| crystal | theory | remark | result |
|---|---|---|---|
| pseudomorphic iron on silver (110) | r2SCAN+rVV10 | this method missed its lab check on wetting; two layers have merged into one denser, buckled layer | differential formation energy per atom of monolayer 2 (reference: unstrained bulk metal) 0.54 eV; differential formation energy per atom of monolayer 3 (reference: unstrained bulk metal) -0.17 eV |
| pseudomorphic iridium on gold (110) | rev-vdW-DF2 | the same calculation in r2SCAN+rVV10 missed its lab check on wetting; two layers have merged into one denser, buckled layer; includes a change of the substrate itself; a form with a torn or sheared substrate is lower | differential formation energy per atom of monolayer 2 (reference: unstrained bulk metal) 0.00 eV |
| pseudomorphic copper on silver (110) | DFT-PBEsol | the same calculation in r2SCAN+rVV10 missed its lab check on wetting; two layers have merged into one denser, buckled layer | differential formation energy per atom of monolayer 2 (reference: unstrained bulk metal) 0.33 eV; differential formation energy per atom of monolayer 3 (reference: unstrained bulk metal) -0.04 eV |
| pseudomorphic cobalt on platinum (110) | rev-vdW-DF2 | the same calculation in r2SCAN+rVV10 missed its lab check on wetting; a layer relaxed to another structure in this method | differential formation energy per atom of monolayer 2 (reference: unstrained bulk metal) 0.72 eV |